At the transition-state theory on rev-vdW-DF2//r²SCAN+rVV10 level, the reaction Hf(NMe2)4 → C8H23HfN4* + H* (by C-H scission, on the surface's metal atoms; Hf(NMe2)4 = tetrakis(dimethylamido)hafnium) on (2×1) oxygen-covered W(110) surface (½ ML in threefold sites) (cell footprint 1.13 nm², gas pressure set to 10 Pa) (remark: this method missed its lab check on sticking probabilities; with estimated vibrations) shows a log10 of the reverse rate constant in s⁻¹ at 250 °C of 10.1 and a log10 of the reactive sticking coefficient at 250 °C of 0.0.

At the transition-state theory on r²SCAN+rVV10 level, the reaction MoO2Br2 → MoO2Br* + Br* at a full inhibitor layer of bis(dimethylamino)dimethylsilane (bound by SiMe2(NMe2)2 → SiC6H17N2* + ½ H2; 2.0 per nm²), less one molecule per cell, on Mo (110), bare (cell footprint 1.54 nm², gas pressure set to 10 Pa) (remark: not checked against measurements; an unconfirmed saddle; other bonds change too; with estimated vibrations) shows a log10 of the reverse rate constant in s⁻¹ at 400 °C of 7.1.

According to transition-state theory on rev-vdW-DF2//r²SCAN+rVV10, the reaction [C4H8O3P]H* + RuO4 → [C4H8O3P]ORuO2(OH)* at a full inhibitor layer of butylphosphonic acid (bound by BuPO3H2 → PC4H10O3* + ½ H2; 5.7 per nm²) on Ru (0001), bare (cell footprint 1.57 nm², gas pressure set to 10 Pa) (remark: not checked against measurements; each molecule is taken to wait as the bound ion; the reference layer relaxed to a lower form; with estimated vibrations) has a log10 of the reverse rate constant in s⁻¹ at 250 °C of -3.5 and a log10 of the reactive sticking coefficient at 250 °C of -8.4.

According to transition-state theory on r²SCAN+rVV10, the reaction MoO2Cl2 → MoO2Cl2* (between the inhibitors) at a full inhibitor layer of acetylacetone (enol) (bound by Hacac → C5H7O2* + ½ H2; 3.4 per nm²), less one molecule per cell, on clean (100) surface of TiN (cell footprint 1.78 nm², gas pressure set to 10 Pa) (remark: not checked against measurements; from a constrained structure, not a true saddle; the top may be a constrained point on the way into the layer; with estimated vibrations) has a log10 of the reverse rate constant in s⁻¹ at 400 °C of -11.1 and a log10 of the reactive sticking coefficient at 400 °C of 0.0.